| crystal | space group | theory | remark | enthalpy of mixing ΔH_mix from the P3m1 end members InYAl2N4 and ScYAl2N4 [meV atom⁻¹] |
|---|---|---|---|---|
| Sc2InY3Al6N12 | P31m | PBE0 | doubtful: it includes the strain energy of another functional's geometry | 0.596 |